compound, symmetry, case, functional, result
orthorhombic VCr₂AlB₄, Pmmm, spin-unpolarized, r²SCAN, bulk modulus 261 GPa
3R-AgScO₂, -, -, HSE06, "complexity factor of the electrons in HSE06 1.4; electron mass in HSE06, in the lightest direction 0.31 mₑ; electron mass in HSE06, in the heaviest direction 1.29 mₑ; least vertical distance from the electrons' band to the next, near its edge, in HSE06 2.35 eV; assured complexity factor of the electrons in HSE06 1.4; assured density-of-states mass of the electrons in HSE06 0.77 mₑ"